{"formula": "gas-phase reaction SnCl3(NMe2) → SnCl2(NMe2) + Cl", "xc": "r2SCAN-D4//PBE0-D3(BJ)", "BDE at 298 K [kJ mol⁻¹]": 307.8}
{"formula": "Cu", "sg": "Fm-3m", "case": "densely packed step exposing a triangular microfacet (step B) on the (111) facet, single-layer height, without reconstruction", "xc": "r2SCAN+rVV10 on rescaled PBEsol geometries", "remark": "not checked against measurements; fitted to a few narrow terraces", "step-step interaction coefficient A (energy per unit length A/w², terrace width w) [meV Å]": 195}
{"formula": "gas-phase IrCl2⁺ production via e⁻ + IrCl2(OH) → IrCl2⁺ + OH + 2e⁻", "xc": "PBE0-D3(BJ)//ωB97X-D3(BJ)", "remark": "not checked against measurements; a ground state's spin is unsure", "thermochemical threshold at 0 K [eV]": 12.35}
{"formula": "a (111) superlattice of rock-salt MgO and BeO", "case": "2 and 1 cation planes in turn, stress-free, space group Pc, pseudocubic axes a ≤ b ≤ c", "xc": "PBEsol on r2SCAN+rVV10 geometries", "remark": "not checked against measurements; the rock-salt cell is probably only metastable; the rock-salt cell is far from its ideal form; functionals give different space groups", "average magnesium Born charge along a [e]": 1.99, "mean Born effective charge Z*bb of Mg [e]": 1.99, "mean Z*cc(Mg) [e]": 2.00, "average beryllium Born charge along a [e]": 1.68, "mean Born effective charge Z*bb of Be [e]": 1.68, "mean Z*cc(Be) [e]": 1.90}